PBEsol, for the best-conducting or the mean polarisation gives LiMg2In2 in #63 (wavelength: 300, thickness: 10) an energy of the lowest plasmon for the best-conducting or the mean polarisation of 11.11 eV.